DFT results

Q: What does DFT-PBEsol give for CaPd5Te2 (I4/mmm)?
A: The magnetic moment is 0.0 μB per atom.

Task: estimate the DFT (r2SCAN) result for Ti3V2Si3 (P6_3/mcm).
Answer: magnetic moment 0.0 μB per atom

Task: estimate the r2SCAN+rVV10 result for Li2InGaTe4 (I-4).
Answer: magnetic moment 0.0 μB per atom

Q: What does r2SCAN+rVV10 give for Ir8As8Te3Se5 (P1)?
A: The magnetic moment is 0.0 μB per atom.

Q: What does DFT (r2SCAN) give for Ca2BiScO6 (P21/c)?
A: The magnetic moment is 0.0 μB per atom.

Task: estimate the DFT (r2SCAN) result for Sc3NbC3 (Pm-3m).
Answer: magnetic moment 0.0 μB per atom

Q: What does DFT (r2SCAN) give for BaHfGe3O9 (P-6c2)?
A: The magnetic moment is 0.0 μB per atom.

Task: estimate the HSEsol result for BiBO3 (P2_12_12_1).
Answer: magnetic moment 0.0 μB per atom